First-principles data

GGA-PBEsol gives ScGeSe<sub>2</sub>I [I-4m2, No. 119] (-2.4% (001) biaxial strain) an ε<sub>⊥</sub> (normal to the (001) plane) of 1.639 %. GGA-PBEsol predicts that AlAsO<sub>4</sub> [I-4, No. 82] (-0.8% (001) biaxial strain) has an ε<sub>⊥</sub> (normal to the (001) plane) of 0.584 %. GGA-PBEsol gives Mo2BC [I-4m2] (+2% biaxial strain in the (001) plane) an ε<sub>⊥</sub> (normal to the (001) plane) of -1.832 %. r²SCAN predicts that Th<sub>2</sub>SbN<sub>2</sub> [I4/mmm, No. 139] (-2% (001) biaxial strain) has an ε<sub>⊥</sub> (normal to the (001) plane) of 1.589 %.